First-principles data

At the DFT-PBEsol level, CoRhTiZn [F-43m] shows a V/N of 12.7 Å^3/atom.
At the DFT-HSE06 level, the (001) facet of CsF2Tl [C2/m] (16.2 Å thick) shows a calculated min. direct gap of 4.941 eV.
According to DFT-HSE06, the (110) surface of V2FeGa [Ama2] (3.7 Å film) has a near-Fermi-level density of states (DOS, window half-width ≈ 0.2 eV) of 0.430 states/eV per atom.
At the DFT-HSE06 level, the (010) surface of V2FePt3 [Cmmm] (5.7 Å film) (remark: not the ground state) shows a calculated bandgap of 0.00 eV.
At the DFT (LDA) level, Al2Co3Ga2 [R-3m] shows a calculated bandgap of 0.00 eV.
At the r2SCAN+SOC level, GePt4Si3Ta4 [Cm] shows a near-Fermi-level density of states (DOS, window half-width ≈ 0.4 eV) of 0.313 states/eV per atom and a mixing energy relative to TaPtGe and TaPtSi in the P21/m structure of 5.574 meV per atom.
At the TM level, the (11-20) facet of Lu2O2Se [P-3m1] (3.7 Å thick) (remark: doubtful: it includes the strain energy of another functional's geometry) shows a γ_surf of 1.22 J/m².
According to OFR2, a neutral V_{Sc} center in Al2ScSi [I-4m2] (simulation box of 36 atoms) has a near-Fermi-level density of states (DOS, window half-width ≈ 0.4 eV) of 0.366 states/eV per atom.
According to vdW-DF, a neutral Mg-on-Cl antisite (next to 2 Mg and 1 Mn) in a sheet of Mg2MnCl6 (27-atom cell) (remark: doubtful) has an electron affinity of 4.26 eV.
According to DFT-PBEsol, Al3InP2Sb2 [Cm] has a calculated bandgap of 0.21 eV.
According to DFT-HSE06, the (101) facet of AuGaSe2 [P42/m] (17.6 Å thick) has a VBM depth below vacuum of 6.56 eV.
According to DFT-PBEsol, a neutral Al-on-As antisite (site 3 of 5) in In2Al3As5 [Cm] (30-atom cell, from the pure elements) has a defect formation energy of 3.28 eV.
At the DFT-HSE06 level, S substituting for P (site 2 of 2) in Ga3NP2 [R3] (1 in 8) shows a calculated electronic gap between occupied and empty levels of 0.000 eV.
According to WC, the (110) facet of AuRbS2Se [C2/c] (10.9 Å thick) (remark: doubtful: it includes the strain energy of another functional's geometry) has a γ_surf of 0.14 J/m².
According to DFT-HSE06, a neutral V_{Pd} center (site 2 of 2) in ordered PdSe0.5S1.5 [Pc] (24-atom supercell, elemental reference states) (remark: doubtful: it includes the strain energy of another functional's geometry) has a defect formation energy of 2.87 eV.
According to DFT-r2SCAN, the (110) facet of Al2Cu4Sr3 [C2/m] (12.0 Å thick) has a work function Φ of 2.80 eV.